DFT results

Crystal & System & Functional & Remark & Molybdenum 3d5/2 electron binding energy below the Fermi level after calibration against a single experimental peak [eV] & Mo 3d5/2 chemical shift referenced to the substrate's own Mo 3d5/2 line [eV] \\
\hline
bare Mo(110) & surface Mo atom (bonded to 10 Mo, and to C of the adsorbate; level with the adsorbate-free surface's top heavy atom; one of 3 alike) beside the adsorbed product of the step ZnEt* → Zn* + Et* (earlier: ZnEt2 dissociates at its bond to Et), coverage 0.89 per nm² & RPBE ΔSCF on r2SCAN+rVV10 geometries & its lab check passed, but had no case like this; the product may have lower forms & 227.73 & -0.17 \\